Simulation summary

## Li2GeN2 (I4/mmm, #139)
optB86b-vdW results
hole effective mass m_h* harmonically averaged over directions: 1.136 m0

## ZrSiC2 (P3m1, #156), -1.2% uniaxial strain parallel to [11-20]
r²SCAN results
remark: doubtful
hole effective mass m_h* harmonically averaged over directions: 0.368 m0

## zinc-blende ZnO, (001)-plane biaxial strain: -2%
GGA-PBEsol results
hole effective mass m_h* harmonically averaged over directions: 0.334 m0
VRH shear modulus G: 36.94 GPa
modulus of elasticity (Hill average): 102.5 GPa
E_strain: 3.469 meV per atom
half-trace of the in-plane stress tensor (compression negative): -2.025 GPa
measured: unstrained ZnO (P63mc): hole mass = 0.59 m_e (overall value); unstrained ZnO (hexagonal, P63mc): Young's modulus = 122 GPa (polycrystal, 293 K); unstrained ZnO (wurtzite, P63mc): shear modulus = 46 GPa (single crystal, average computed from measured stiffnesses)

## rock-salt BaS (Fm-3m), -2% biaxial strain in the (001) plane
GLLB-SC results
remark: doubtful
hole effective mass m_h* harmonically averaged over directions: 0.623 m0

## wurtzite MgTe (P63mc, #186)
GGA-PBEsol results
hole effective mass m_h* harmonically averaged over directions: 0.444 m0

## AlBPSb (P3m1, #156), under 12 GPa
r²SCAN results
hole effective mass m_h* harmonically averaged over directions: 0.302 m0

## SbCuS2 (P3m1, #156)
GGA-PBEsol results
hole effective mass m_h* harmonically averaged over directions: 0.419 m0
VRH shear modulus G: 30.58 GPa
modulus of elasticity (Hill average): 81.57 GPa
elastic stiffness coefficient c11: 132.1 GPa
elastic stiffness coefficient c12: 54.17 GPa

## NaI (Fm-3m, #225), under 0.5 GPa
r²SCAN results
hole effective mass m_h* harmonically averaged over directions: 0.805 m0

## 3C-SiC (F-43m), -2.4% uniaxial strain along [110], other dimensions held
optB88-vdW results
hole effective mass m_h* harmonically averaged over directions: 0.524 m0
E_strain: 9.847 meV per atom
uniaxial normal stress (compression negative): -12.85 GPa
measured: unstrained SiC (3C, F-43m): hole mass = 0.45 m_e

## antifluorite Rb2Se (Fm-3m, #225)
GGA-PBE results
remark: doubtful
hole effective mass m_h* harmonically averaged over directions: 2.611 m0

## rock-salt SrO (Fm-3m, #225)
LDA results
hole effective mass m_h* harmonically averaged over directions: 0.785 m0

## c-BAs
SCAN results
hole effective mass m_h* harmonically averaged over directions: 0.230 m0

## MgO (Fm-3m, #225), +1.6% uniaxial strain parallel to [001]
GGA-PBEsol results
hole effective mass m_h* harmonically averaged over directions: 0.837 m0
E_strain: 1.685 meV per atom
uniaxial normal stress (compression negative): 3.724 GPa

## HfAlCN (P3m1)
GGA-PBE results
remark: doubtful: the gap is so narrow that the bands may be inverted
hole effective mass m_h* harmonically averaged over directions: 0.242 m0

## zinc-blende GaSb (F-43m), at 2 GPa
MS2 results
hole effective mass m_h* harmonically averaged over directions: 0.085 m0
measured: GaSb (F-43m) at ambient pressure: hole mass = 0.4 m_e (298 K)

## BeZn3S4 (P-43m)
GGA-PBEsol results
hole effective mass m_h* harmonically averaged over directions: 0.452 m0
VRH shear modulus G: 40.47 GPa
modulus of elasticity (Hill average): 104.5 GPa
highest Γ-point phonon frequency of the simulation cell: 506.9 1/cm
mixing enthalpy with respect to F-43m ZnS and F-43m BeS: 17.95 meV per atom
Poisson's ratio (Voigt–Reuss–Hill average): 0.291

## 2H-AlP
GGA-PBEsol results
hole effective mass m_h* harmonically averaged over directions: 0.448 m0
VRH shear modulus G: 44.07 GPa
modulus of elasticity (Hill average): 113.1 GPa
elastic stiffness coefficient c11: 152.1 GPa
elastic stiffness coefficient c12: 61.29 GPa

## rock-salt SrS (Fm-3m, #225), +2.4% uniaxial strain parallel to [111]
optB88-vdW results
hole effective mass m_h* harmonically averaged over directions: 0.535 m0
E_strain: 3.532 meV per atom
uniaxial normal stress (compression negative): 1.737 GPa

## C (Fd-3m), +1.6% uniaxial strain along [001]
GLLB-SC results
hole effective mass m_h* harmonically averaged over directions: 0.336 m0
measured: unstrained C (diamond, Fd-3m): hole mass = 1.1 m_e (300 K)

## c-BP
revPBE results
hole effective mass m_h* harmonically averaged over directions: 0.281 m0

## B3N2As (I-4m2, #119)
GGA-PBE results
hole effective mass m_h* harmonically averaged over directions: 0.405 m0

## α-AlF3 (R-3c, #167)
GGA-PBE results
remark: doubtful
hole effective mass m_h* harmonically averaged over directions: 3.029 m0

## Cd2CaP2 (P-3m1, #164)
revPBE results
hole effective mass m_h* harmonically averaged over directions: 0.198 m0

## MgNaAs (P4/nmm, #129)
GGA-PBEsol results
remark: doubtful
hole effective mass m_h* harmonically averaged over directions: 0.254 m0